{"compound": "Cl-covered Si(001)-2×1, with one P atom just under the site", "system": "reaction SiH4(g) + Cl* → H* + SiH3Cl(g) (exchange with a surface group; the two bonds swap partners) at a surface Si atom, periodic surface cell, 2.36 nm²", "method": "transition-state theory on rev-vdW-DF2//r2SCAN+rVV10", "remark": "not checked against measurements", "log10 of the rate of crossing the barrier in s⁻¹ (from the gas at 1 Torr, per free site, 400 °C)": -7.4, "log10 of the rate of crossing the barrier in s⁻¹ (from the gas at 1 Torr, per free site, 600 °C)": -5.0, "log10 of the rate of crossing the barrier in s⁻¹ (from the gas at 1 Torr, per free site, 800 °C)": -3.4, "log10 of the rate of crossing the barrier in s⁻¹ (from the gas at 1 Torr, per free site, 1000 °C)": -2.3}
{"compound": "monoclinic HfO2", "space_group": "P21/c", "system": "Cu on Hf's site, net spin 1 μB at charge 0 and 2 μB at charge -1, in a metastable form at charge -1", "method": "DD-r2SCAN", "remark": "the same atoms are lower as another defect; the host also self-traps holes; such barriers missed their lab check, and real ones can be far lower", "classical capture barrier from the configuration-coordinate curves (hole capture at charge -1) [eV]": 0.06, "Marcus capture barrier (hole capture at charge -1) [eV]": 0.02}
{"compound": "reaction Mo(C6H6)* + O* → Mo(cyclo[CCHCHCHCHCH])* + OH* on Mo(111)", "method": "optB88-vdW//rev-vdW-DF2", "remark": "this method puts whole depositions too far uphill", "reaction energy (each species adsorbed separately) [eV]": 0.55}
{"compound": "N_O substitutional defect in the TiN(001)/m-ZrO2(010)/TiN(001) heterostructure with 5.5 O/nm² in excess", "system": "in monoclinic ZrO2, 4.6 Å from the outermost electrode layer at interface 1, site with 3 Zr nearest neighbours, areal density 9.2×10¹³ cm⁻²", "method": "r2SCAN meta-GGA", "remark": "one site in one model", "charge state at the electrode's Fermi level [e]": -1, "number of Bader electrons that the electrode gains from the defect": -0.33, "Bader charge of the N atom [e]": -1.61, "length of the N atom's shortest bond, to Zr [Å]": 2.02}